DFT results

At the SevenNet-l3i5 (machine-learned potential) level, RuNiAu5Al [Pmm2] shows an incompressibility of 155 GPa.
At the DFT-PBEsol level, Mg2SiO4 [P-3m1] shows a lowest q = 0 optical phonon frequency ν_opt (minus sign if imaginary) of 145.3 1/cm, an average high-frequency dielectric constant of 2.856, a direction-averaged n(0) of 1.690 and a birefringence n_∥ − n_⊥ relative to the optic axis of 0.026. Experiment gives Mg2SiO4 (forsterite) a refractive index of 1.67 (at 589 nm, single value for birefringent crystal). Experiment gives Mg2SiO4 (forsterite, Pnma) a size of the birefringence of 0.035 (at 589 nm).
According to LC-ωPBE, CrO2Cl2 [P21] has a calculated VBM–CBM gap of 9.07 eV.
According to DFT-PBEsol, K2O [P42/mnm] (remark: without LO-TO splitting) has a highest-frequency Γ mode without LO–TO splitting of 271 1/cm.
At the DFT (LDA) level, In2GaTe2S [P4mm] shows a formation enthalpy of -0.14 eV atom⁻¹.
At the PBEsol+DMFT level, MgMn2SSe2 [Imm2] (remark: not the ground state) shows a long-time d-shell moment in the paramagnet (maximum over sites) of 4.823 μ_B and a largest instantaneous d-shell magnetic moment of 4.841 μ_B.
According to vdW-DF-cx, C6H8O4 [P1] (+3.6% biaxial strain in the (010) plane, other dimensions held) has a calculated minimum vertical band gap of 3.475 eV.
At the DFT-PBEsol level, RhSn [Pnma] (+2.4% biaxial strain in (100), no Poisson relaxation) shows a D(E) averaged from about 0.2 eV below to about 0.2 eV above E_F of 0.433 states/eV per atom, a strain energy E_s of 15.39 meV/atom and an average in-plane normal stress (+ tensile, − compressive) of 5.468 GPa.
According to r²SCAN-L, Ir3NiCu2 [P4mm] has a D(E) averaged from about 0.2 eV below to about 0.2 eV above E_F of 0.968 states/eV per atom.
According to rMS-RPBEl, C2H12Ga2N2 [P21/c] has a calculated VBM–CBM gap of 5.41 eV.
At the hybrid DFT (HSE06) level, LiLa2AuO2S2 [P-4m2] shows an average volume per atom of 18.0 Å^3/atom.
According to DFT (r2SCAN), Ge3Si2C [P3m1] (under uniaxial strain of +1.5% in the [0001] direction) has a D(E) averaged from about 0.4 eV below to about 0.4 eV above E_F of 0.119 states/eV per atom, a strain energy E_s of 2.970 meV/atom and a σ (uniaxial, tension positive) of 3.502 GPa.